Task: estimate the B3LYP-D4/C-PCM with 12 explicit outer waters result for aqueous [TiO(H3SiO4)2(H2O)2] (square pyramidal, singlet, ligand bound by 2 O, protonated at O ×6; ligand, in any protonation state: silicate).
Answer: mean bond length from Ti to the ligand's O 1.878 Å, mean bond length from Ti to oxo 1.687 Å, mean bond length from Ti to water 2.107 Å, number of hydrogen bonds donated to the outer waters 8 and number of hydrogen bonds accepted from the outer waters 7

Task: estimate the B3LYP-D4/C-PCM with 12 explicit outer waters result for aqueous-phase [TiO(H₃SiO₄)(OH)₂]− (tetrahedral, singlet, ligand bound by 1 O, protonated at O ×3; ligand, in any protonation state: silicate).
Answer: mean bond length from Ti to the ligand's O 1.899 Å, mean bond length from Ti to oxo 1.684 Å, mean bond length from Ti to hydroxide 1.877 Å, number of hydrogen bonds donated to the outer waters 5 and number of hydrogen bonds accepted from the outer waters 8

Q: What does B3LYP-D4/C-PCM with 12 explicit outer waters give for Ti(H₃SiO₄)(OH)(H₂O)₄²⁺ (aq) (octahedral, singlet, ligand bound by 1 O, protonated at O ×3; ligand, in any protonation state: silicate)?
A: The mean bond length from Ti to the ligand's O is 1.822 Å, the mean bond length from Ti to hydroxide is 1.754 Å, the mean bond length from Ti to water is 2.091 Å, the number of hydrogen bonds donated to the outer waters is 10 and the number of hydrogen bonds accepted from the outer waters is 2.